Relaxed structures from a DFT study of the gas-phase ligand exchange ScBr3 + SiH(CH3)3 → ScHBr2 + SiBr(CH3)3

They can include metastable forms and fragments. Learned potentials proposed many of the starting structures.

The reactants' complex (3 Br, 3 C, 10 H, 1 Sc and 1 Si atoms, singlet), relaxed in ωB97X-D3(BJ):
18
pbc="F F F"
Sc 0.428 0.378 2.695
Br -1.702 -0.769 2.971
Br 2.486 -0.913 2.737
Br 0.532 2.685 3.427
C 1.133 0.788 -1.752
H 0.955 0.341 -2.744
H 2.178 0.585 -1.47
H 1.002 1.877 -1.841
Si -0.044 0.063 -0.511
H 0.335 0.826 0.764
C -1.82 0.507 -0.813
H -1.954 1.598 -0.877
H -2.159 0.065 -1.764
H -2.462 0.123 -0.006
C 0.234 -1.751 -0.233
H -0.04 -2.287 -1.158
H -0.39 -2.147 0.582
H 1.287 -1.971 -0.007
